First-principles data

PET-OMat-S+D3(BJ) (machine-learned potential) run on cesium magnesium hydride Cs2MgH4 (I4/mmm) finished: lowest optical phonon at the zone centre (negative if imaginary) = 78.55 cm⁻¹
MACE-MPA-0 (machine-learned potential) run on SrRhSn intermetallic (P4/nmm), +2% uniaxial strain along [110] finished: lowest optical phonon at the zone centre (negative if imaginary) = 64.61 cm⁻¹
PBEsol run on BaSi2 (barium silicide) (P6/mmm) finished: lowest optical phonon at the zone centre (negative if imaginary) = -84.08 cm⁻¹
PBEsol run on ScHfZr3 (Cm), +2.4% biaxial strain in the (001) plane finished: lowest optical phonon at the zone centre (negative if imaginary) = 88.38 cm⁻¹
HSE06 run on NiAuBi3 intermetallic (P21/m) finished: lowest optical phonon at the zone centre (negative if imaginary) = 27.04 cm⁻¹
MACE-MPA-0+D3(BJ) (machine-learned potential) run on La2LuAlO6 (P21/c) finished: lowest optical phonon at the zone centre (negative if imaginary) = 86.35 cm⁻¹
r²SCAN run on YZr2Rh3 (P4/mmm) finished: lowest optical phonon at the zone centre (negative if imaginary) = 57.39 cm⁻¹
PBEsol run on palladium silicide Pd3Si2 (R-3m), +1.2% biaxial strain in the (0001) plane finished: lowest optical phonon at the zone centre (negative if imaginary) = 63.67 cm⁻¹
r²SCAN run on MgCdPd3Si (R3m), -0.8% uniaxial strain along [1-100] finished: lowest optical phonon at the zone centre (negative if imaginary) = -43.48 cm⁻¹
r²SCAN run on calcium zinc oxide CaZn3O4 (P-43m) finished: lowest optical phonon at the zone centre (negative if imaginary) = 136.3 cm⁻¹, mean lattice thermal conductivity at 300 K = 16.95 W/(m K), mean lattice thermal conductivity at 300 K with a single isotope of each element = 17.70 W/(m K)
r²SCAN run on Mg2Nb2Ti intermetallic (I4/mmm), on the lattice of Mg2Hf2Ti finished: lowest optical phonon at the zone centre (negative if imaginary) = 54.21 cm⁻¹
MACE-MPA-0 (machine-learned potential) run on ordered NbAs0.125P0.875 (Cmm2), +1.6% biaxial strain in the (010) plane, other dimensions held finished: lowest optical phonon at the zone centre (negative if imaginary) = 80.24 cm⁻¹
EAM (force field) run on MgTi2Cu3 intermetallic (P4/mmm), on the lattice of MgTi2Pd3 (remark: doubtful: it relaxed to a cell whose proportions differ from the given one's by over 8%) finished: lowest optical phonon at the zone centre (negative if imaginary) = 62.59 cm⁻¹
PBEsol run on silver copper tin sulfide Ag2CuSnS4 (I-4) finished: lowest optical phonon at the zone centre (negative if imaginary) = 45.69 cm⁻¹, resistivity from phonons at 300 K (in the basal plane) = 47.05 μΩ cm, resistivity from phonons at 300 K (along c) = 48.12 μΩ cm, electron-phonon coupling constant λ = 0.304, electrons' mean free path at 300 K = 5.677 nm
PET-OMat-S (machine-learned potential) run on HfNbMo6 intermetallic (P4/mmm) finished: lowest optical phonon at the zone centre (negative if imaginary) = 120.4 cm⁻¹
N12 run on Zr2RuAl3 (R-3m) finished: lowest optical phonon at the zone centre (negative if imaginary) = 72.93 cm⁻¹
PBEsol run on BaAu2BP (I4mm) finished: lowest optical phonon at the zone centre (negative if imaginary) = 34.95 cm⁻¹
optB88-vdW run on TiWP2 (P-3m1) finished: lowest optical phonon at the zone centre (negative if imaginary) = 192.1 cm⁻¹
PBEsol run on zirconium nitride Zr2N (I41/amd), +3% biaxial strain in the (001) plane finished: lowest optical phonon at the zone centre (negative if imaginary) = 163.2 cm⁻¹
PET-OMat-S (machine-learned potential) run on silver tantalum telluride Ag3TaTe4 (P-43m) finished: lowest optical phonon at the zone centre (negative if imaginary) = 35.62 cm⁻¹, mean lattice thermal conductivity at 300 K = 2.021 W/(m K), mean lattice thermal conductivity at 300 K with a single isotope of each element = 2.029 W/(m K)
PET-OMat-S+D3(BJ) (machine-learned potential) run on In3GaSe2S2 (R3m), at 6 GPa finished: lowest optical phonon at the zone centre (negative if imaginary) = 29.52 cm⁻¹
PET-OMat-S (machine-learned potential) run on InGa2B2As5 (R3m), at 3 GPa finished: lowest optical phonon at the zone centre (negative if imaginary) = 33.01 cm⁻¹
PET-OMat-S (machine-learned potential) run on CdZn6S7 (R3m), +3.6% shear strain between [11-20] and [0001] finished: lowest optical phonon at the zone centre (negative if imaginary) = 32.31 cm⁻¹
HSE06 run on ilmenite-type lithium metaniobate (R-3), +3% shear strain between [1-100] and [11-20] finished: lowest optical phonon at the zone centre (negative if imaginary) = 145.8 cm⁻¹
PET-MAD-S 1.6 (machine-learned potential) run on SrGeBr (R-3m) finished: lowest optical phonon at the zone centre (negative if imaginary) = 48.12 cm⁻¹
PET-OMat-S (machine-learned potential) run on Sc4Au3In intermetallic (R-3m), +2% biaxial strain in the (10-10) plane finished: lowest optical phonon at the zone centre (negative if imaginary) = 10.84 cm⁻¹
HSE06 run on yttrium aluminum indium nitride YAlIn2N4 (P-42m) finished: lowest optical phonon at the zone centre (negative if imaginary) = 127.5 cm⁻¹
PBEsol run on InAl2BN4 (P-42m), +1.2% uniaxial strain along [001] finished: lowest optical phonon at the zone centre (negative if imaginary) = 204.9 cm⁻¹, mean lattice thermal conductivity at 300 K = 47.27 W/(m K), lattice thermal conductivity across the c axis at 300 K = 49.54 W/(m K), lattice thermal conductivity along the c axis at 300 K = 42.73 W/(m K), mean lattice thermal conductivity at 300 K with a single isotope of each element = 47.67 W/(m K)
PBEsol+D3 run on SiBr3 (disilicon hexabromide) (R-3), at 4 GPa finished: lowest optical phonon at the zone centre (negative if imaginary) = 48.66 cm⁻¹
LDA run on PbO2 (plumbic oxide) (I41/amd), +1.5% biaxial strain in the (100) plane finished: lowest optical phonon at the zone centre (negative if imaginary) = 40.10 cm⁻¹
HSE06 run on VSi2 (vanadium disilicide) (Fddd) finished: lowest optical phonon at the zone centre (negative if imaginary) = 214.1 cm⁻¹
PBEsol run on Ti3IrRh2 (P4/mmm) finished: lowest optical phonon at the zone centre (negative if imaginary) = 71.24 cm⁻¹